Computed values

| compound | symmetry | case | functional | result |
|---|---|---|---|---|
| Ta2NbWMo2 | Cmm2 | -0.5% biaxial strain in the (100) plane | r2SCAN meta-GGA | mean density of states in a window of roughly ±0.2 eV centred on E_F 0.678 states/eV per atom; E(ε) − E(0) 1.090 meV per atom; direction-averaged in-plane stress σ_ip (positive for tension) -2.008 GPa |
| HfSnTe2Se2 | - | ultrathin sheet | revPBE | mean density of states in a window of roughly ±0.2 eV centred on E_F 0.282 states/eV per atom |